RuTaO$_4$ (P2$_1$2$_1$2, no. 18)
functional: DFT (r2SCAN)
volume: 11.0 Å³/atom